Q: What does HSE06 + spin-orbit coupling give for holes in the valence band of Ba4S10Zr3 (space group No. 139)?
A: The Seebeck coefficient at 900 K (doping 1e+18 per cm³) is 657 μV/K, the Seebeck coefficient at 900 K (doping 1e+19 per cm³) is 566 μV/K, the Seebeck coefficient at 900 K (doping 1e+20 per cm³) is 369 μV/K and the Seebeck coefficient at 900 K (doping 1e+21 per cm³) is 172 μV/K.

Q: What does r2SCAN give for N2NiSr2 (space group No. 139) (for T = 600 K)?
A: The frequency below which heat is carried (50%) is 84 cm-1 and the frequency below which heat is carried (90%) is 148 cm-1.

Task: estimate the r2SCAN+rVV10 and r2SCAN result for BaBiCuSe3 (space group P21/m).
Answer: strongest infrared line 109 cm-1, strongest infrared line's intensity 428 km/mol, total infrared intensity 1671 km/mol and highest polar longitudinal frequency 192 cm-1

Task: estimate the r2SCAN+rVV10 result for BaSrTe4 (space group P4/nbm) (at 300 K).
Answer: frequency below which heat is carried in 100 nm grains (50%) 43 cm-1 and frequency below which heat is carried in 100 nm grains (90%) 83 cm-1

Task: estimate the r2SCAN result for AgCrS4Ti (space group No. 24).
Answer: calculated band gap 0.19 eV

Q: What does r2SCAN + spin-orbit coupling give for electron transport in O6PtSr4 (space group No. 167)?
A: The Seebeck coefficient at 600 K (doping 1e+18 per cm³) is -810 μV/K, the Seebeck coefficient at 600 K (doping 1e+19 per cm³) is -611 μV/K, the Seebeck coefficient at 600 K (doping 1e+20 per cm³) is -413 μV/K and the Seebeck coefficient at 600 K (doping 1e+21 per cm³) is -213 μV/K.

Q: What does HSE06 + spin-orbit coupling give for holes in the valence band of Hf7O16Sr2 (space group No. 148)?
A: The Seebeck coefficient at 600 K (doping 1e+18 per cm³) is 733 μV/K, the Seebeck coefficient at 600 K (doping 1e+19 per cm³) is 535 μV/K, the Seebeck coefficient at 600 K (doping 1e+20 per cm³) is 337 μV/K and the Seebeck coefficient at 600 K (doping 1e+21 per cm³) is 149 μV/K.

Q: What does r2SCAN give for ErO6RuSr2 double perovskite (for T = 600 K)?
A: The median free path (heat carriers) is 10 nm, the median speed (heat carriers) is 2.8 km/s and the median lifetime (heat carriers) is 3.4 ps.

Q: What does r2SCAN give for brookite TiO2 (space group Pbca)?
A: The mean linear thermal expansion (100 K) is 2.2 ppm/K, the mean linear thermal expansion (200 K) is 4.7 ppm/K, the mean linear thermal expansion (300 K) is 6.1 ppm/K, the mean linear thermal expansion (400 K) is 6.9 ppm/K, the mean linear thermal expansion (500 K) is 7.3 ppm/K and the mean linear thermal expansion (700 K) is 7.7 ppm/K.
As measured, it has a linear thermal expansion coefficient of 11 10⁻⁶/K (brookite, polycrystal).

Task: estimate the r2SCAN result for F11Sn2Sr (space group No. 65) (remark: has imaginary modes).
Answer: most imaginary phonon frequency -39 cm-1, highest phonon frequency 660 cm-1 and highest longitudinal phonon frequency at gamma 647 cm-1

Q: What does r2SCAN+rVV10 and r2SCAN give for O7STeTh (space group No. 14)?
A: The strongest infrared line is 1102 cm-1, the strongest infrared line's intensity is 1156 km/mol, the total infrared intensity is 8392 km/mol and the highest polar longitudinal frequency is 1263 cm-1.

Q: What does r2SCAN give for O12RhY6 (space group No. 148) (for T = 300 K)?
A: The frequency below which heat is carried in 100 nm grains (50%) is 75 cm-1 and the frequency below which heat is carried in 100 nm grains (90%) is 220 cm-1.

Task: estimate the HSE06 + spin-orbit coupling result for InMgY (space group No. 189).
Answer: undoped Seebeck coefficient (a, 300 K) 2 μV/K, undoped Seebeck coefficient (a, 600 K) -1 μV/K, undoped Seebeck coefficient (a, 900 K) -6 μV/K, undoped Seebeck coefficient (c, 300 K) -16 μV/K, undoped Seebeck coefficient (c, 600 K) -32 μV/K and undoped Seebeck coefficient (c, 900 K) -36 μV/K

Task: estimate the HSE06 + spin-orbit coupling result for Bi2MgS4 (space group C2/m).
Answer: undoped carriers of each sign (900 K) 3.6e+15 per cm³

Q: What does r2SCAN give for YBi2O4Br (space group P4/mmm)?
A: The rms displacement at 298 K (Br, c) is 0.129 Å and the rms displacement at 298 K (Br, perpendicular to c) is 0.117 Å.

Q: What does r2SCAN give for LaYS2F2 (space group P4mm)?
A: The largest longitudinal e is 0.20 C/m², the largest longitudinal d is 1.4 pC/N, the largest shear d is 2.9 pC/N, the size of hydrostatic d is 1.4 pC/N, the largest longitudinal g is 8.8 mV m/N and the largest thickness coupling k2 is 0.1 %.

Q: What does HSE06 + spin-orbit coupling give for holes in the valence band of 1T-Se2Ti?
A: The Seebeck coefficient at 900 K (doping 1e+18 per cm³) is -15 μV/K, the Seebeck coefficient at 900 K (doping 1e+19 per cm³) is -14 μV/K, the Seebeck coefficient at 900 K (doping 1e+20 per cm³) is 3 μV/K and the Seebeck coefficient at 900 K (doping 1e+21 per cm³) is 50 μV/K.

Task: estimate the r2SCAN result for NiPt2Y3Zn3 (space group No. 189).
Answer: phonon energy below which half of the resistivity at 77 K lies 11 meV

Task: estimate the HSE06 result for berthierite (FeS4Sb2).
Answer: electronic permittivity 9.58, refractive index 3.09, birefringence 0.570, reflectance below the gap 0.262 and electronic polarisability 27.7 Å³ per formula unit

Task: estimate the r2SCAN result for La3O3S (space group No. 148) (for T = 600 K).
Answer: cubic forces at classical thermal displacements percent of harmonic 22, four phonon percent of heat carrying phonons scattering 6 and tunnelling percent of conductivity 8

Q: What does HSE06 + spin-orbit coupling give for holes in SbO2F (space group Cc) (remark: The holes are so heavy that they may hop rather than move in bands, which the calculation assumes)?
A: The Seebeck coefficient at 900 K (doping 1e+18 per cm³) is 909 μV/K, the Seebeck coefficient at 900 K (doping 1e+19 per cm³) is 711 μV/K, the Seebeck coefficient at 900 K (doping 1e+20 per cm³) is 512 μV/K and the Seebeck coefficient at 900 K (doping 1e+21 per cm³) is 314 μV/K.

Q: What does r2SCAN give for AlNbV2 (space group No. 225) (for T = 300 K)?
A: The frequency below which heat is carried (50%) is 143 cm-1 and the frequency below which heat is carried (90%) is 239 cm-1.

Task: estimate the r2SCAN+U and HSE06 result for MnNa5O4 (space group No. 31).
Answer: strongest infrared line 516 cm-1, strongest infrared line's intensity 869 km/mol, total infrared intensity 3709 km/mol and highest polar longitudinal frequency 634 cm-1

Q: What does r2SCAN give for AlGaO3 (space group No. 33)?
A: The mean on site force constant (Ga) is 356 N/m, the mean on site force constant (Al) is 310 N/m and the mean on site force constant (O) is 279 N/m.